{"formula": "Pt₃IrGe₂Si₂", "sg": "#6", "case": "As_Ge (next to 2 Ge, 1 Ir and 5 Pt), with 25% arsenic", "xc": "GGA-PBEsol", "DOS within ~0.4 eV of EF [states/eV per atom]": 0.305}
{"formula": "CuAgTi₂", "sg": "#99", "case": "Zr_Ti (next to 2 Ag, 4 Cu and 8 Ti), 1 of 16 replaced", "xc": "GGA-PBEsol", "a-axis length [Å]": 3.171, "lattice constant c [Å]": 6.092, "average bond length at the dopant site (14 nearest neighbors) [Å]": 2.925, "change in cell volume per atom [%]": 1.310}
{"formula": "TiTa", "sg": "#221", "case": "(110) surface, t_film = 4.6 Å", "xc": "GGA-PBE", "E_vac − EF [eV]": 4.19}
{"formula": "ordered GaAs₀.₇₅Sb₀.₂₅", "sg": "#160", "case": "V_As⁰ (site 1 of 3), 32 atoms per supercell, pure elements as reference", "xc": "MACE-MPA-0 (machine-learned potential)", "formation energy E_f [eV]": 1.92}
{"formula": "SnPbSSe", "sg": "#160", "xc": "PET-OMAD-S (machine-learned potential)", "elastic stiffness constant C44 [GPa]": 44.82, "Poisson's ratio (Hill)": 0.297, "longitudinal sound speed in the polycrystalline material [km s⁻¹]": 3.499, "aggregate shear-wave velocity VS [km s⁻¹]": 1.878, "Debye temperature from elastic constants [K]": 210.8}
{"formula": "PtS", "sg": "P42/mmc", "case": "P substituting for S, under -1% of biaxial strain in the (001) plane, 1 in 16", "xc": "GGA-PBE", "remark": "doubtful: it includes the strain energy of another functional's geometry", "substitution energy E_sub [eV]": 0.18}
{"formula": "Al₄Zr₃HfN₈", "sg": "#164", "xc": "GGA-PBE", "mass per unit volume [g/cm³]": 6.601, "average distance from each atom to its closest neighbor [Å]": 2.138, "a-axis length [Å]": 6.025, "lattice constant c [Å]": 5.379, "mean Zr–neighbor distance (6 nearest neighbors) [Å]": 2.316, "mean Hf–neighbor distance (6 nearest neighbors) [Å]": 2.285}
{"formula": "Ge2SnSiO8", "sg": "Immm", "case": "neutral O vacancy (next to 2 Ge and 1 Sn), 36-atom cell, from the pure elements", "xc": "MACE-MPA-0 (machine-learned potential)", "formation energy E_f [eV]": 3.91}
{"formula": "GaAl₂P₂As", "sg": "#44", "case": "(010) surface, t_film = 7.9 Å", "xc": "GGA-PBE", "average distance from each atom to its closest neighbor [Å]": 2.373, "separation of the film's two opposite outermost atomic planes [Å]": 6.433, "shortest interatomic distance [Å]": 2.345}
{"formula": "ordered In₀.₇₅Ga₀.₂₅N", "sg": "#8", "case": "Cd_Ga, +1.2% biaxial strain in the (001) plane ({10-11} of the parent hexagonal lattice), 1 in 4 substituted", "xc": "GGA-PBE", "substitution energy E_sub [eV]": 2.69}
{"formula": "In3P2As", "sg": "P3m1", "case": "neutral In vacancy (next to 1 As and 3 P), 24-atom cell, from the pure elements", "xc": "PBEsol+D3", "remark": "doubtful: it includes the strain energy of another functional's geometry", "formation energy E_f [eV]": 3.84}
{"formula": "ordered Zr₀.₂Ti₀.₈N", "sg": "#139", "xc": "LDA", "DOS within ~0.2 eV of EF [states/eV per atom]": 0.397}
{"formula": "orthorhombic platinum silicide", "sg": "#62", "case": "(001) surface, t_film = 5.9 Å", "xc": "RPBE", "E_vac − EF [eV]": 4.64, "experiment": "PtSi (Pnma): work function = 5.4 eV (300 K)"}
{"formula": "perovskite yttrium chromite", "case": "(001) surface, t_film = 10.4 Å", "xc": "GGA-PBEsol", "remark": "not the ground state", "average distance from each atom to its closest neighbor [Å]": 1.996, "separation of the film's two opposite outermost atomic planes [Å]": 9.446, "shortest interatomic distance [Å]": 1.885}
{"formula": "InBP₂", "sg": "#160", "case": "Al_In, 1 of 7 replaced", "xc": "GGA-PBEsol", "a-axis length [Å]": 3.609, "lattice constant c [Å]": 18.66, "average bond length at the dopant site (4 nearest neighbors) [Å]": 2.306, "change in cell volume per atom [%]": -1.826}
{"formula": "Ni₃Fe₂Mn", "sg": "#47", "case": "(110) surface, t_film = 8.1 Å", "xc": "GGA-PBEsol", "average distance from each atom to its closest neighbor [Å]": 2.411, "separation of the film's two opposite outermost atomic planes [Å]": 6.533, "shortest interatomic distance [Å]": 2.358}
{"formula": "AuCu3-type Pd₃La", "case": "(111) surface, t_film = 7.2 Å", "xc": "SevenNet-0 (machine-learned potential)", "surface formation energy [J/m²]": 0.94}
{"formula": "AlGa₂NAs₂", "sg": "#119", "case": "(100) surface, t_film = 3.8 Å", "xc": "GGA-PBE", "ionization potential [eV]": 4.86}
{"formula": "Mo₃Te₅Se", "case": "free-standing 2D crystal", "xc": "GGA-PBE", "remark": "doubtful", "electron affinity χ [eV]": 3.87}
{"formula": "ordered Ta₀.₂₅Nb₀.₇₅Al₃", "sg": "#47", "case": "vanadium-for-Nb substitution (site 2 of 2), 1 of 6 replaced", "xc": "MACE-MPA-0 (machine-learned potential)", "substitution energy E_sub [eV]": 0.75}
{"formula": "Mo₂WN₃", "sg": "#187", "case": "(112̄0) surface, t_film = 5.7 Å", "xc": "GGA-PBEsol", "E_vac − EF [eV]": 4.46}
{"formula": "WVCN", "sg": "#160", "case": "(112̄0) surface, t_film = 4.6 Å", "xc": "GGA-PBE", "DOS within ~0.2 eV of EF [states/eV per atom]": 0.574}
{"formula": "SnSiO4", "sg": "I41/amd", "xc": "GGA-PBE", "a-axis length [Å]": 6.566, "lattice constant c [Å]": 6.120, "mass per unit volume [g/cm³]": 5.306, "average distance from each atom to its closest neighbor [Å]": 1.723, "shortest interatomic distance [Å]": 1.646}
{"formula": "PbSnGe₂Si₂₀", "sg": "#1", "xc": "GGA-PBE", "remark": "doubtful: the gap is so narrow that the bands may be inverted", "hole effective mass (harmonic mean over directions) [m_0]": 0.195}